First-principles data

(101)-oriented alpha-cristobalite SiO₂ with 4.9 Q3 Si-OH surface sites per nm², band of the bend of OH bonded to Zr (2 modes per cell) at the reacting site before the step Zr-O-H* + Hf(NMe2)4 → Zr-O-Hf(NMe2)3* + HNMe2 (earlier: ZrCl4 binds at O-H and loses Cl as HCl, then H2O replaces the grafted group's Cl with OH, releasing HCl (three times)), 1.6 nm² cell by rev-vdW-DF2 (remark: such values missed their lab check in r2SCAN+rVV10; less sure, as it couples to atoms that were held) → harmonic vibrational frequency (intensity-weighted average) 625 cm^-1